Simulation summary

Formula & Space group & System & Functional & Remark & Result \\
\hline
cubic Ca1 Hg1 Ni4 & F-43m & - & HSE06 hybrid DFT & doubtful: the cells may be in different spin or electronic states, so their differences needn't come from the stated change & V/N 14.6 Å³/atom \\
Cd4Pd2GaAl & P-6m2 & on the lattice of Mg4Pd2GaAl & HSE06 hybrid DFT & - & mean density of states in a window of roughly ±0.2 eV centred on E_F 0.192 states/eV per atom \\
tetragonal Ir3 Mg1 Ti2 & P4/mmm & - & SevenNet-l3i5 (machine-learned potential) & - & V/N 15.4 Å³/atom \\
rock-salt CdO & - & - & r2SCAN meta-GGA & - & G_H 53.90 GPa; aggregate Young's modulus Y (VRH) 144.4 GPa; elastic stiffness constant C11 226.5 GPa; elastic stiffness constant C12 111.7 GPa; elastic stiffness constant C44 51.67 GPa; Poisson's ratio (Voigt–Reuss–Hill average) 0.340 \\
Sr2IrPtIn4 & Amm2 & - & GGA-PBEsol & - & formation energy from the elements -0.56 eV atom⁻¹ \\
tetragonal Na2 Rb2 S1 Se1 & P4mm & - & DD-RSH-CAM & - & calculated energy band gap 3.03 eV \\
monoclinic Ga2 In2 N1 Sb3 & Cm & at 3 gigapascals & SG4 & - & mean density of states in a window of roughly ±0.2 eV centred on E_F 0.114 states/eV per atom \\
rhombohedral As1 K1 Li2 & R3m & - & PET-OMat-S+D3(BJ) (machine-learned potential) & - & bulk modulus B_0 21 GPa \\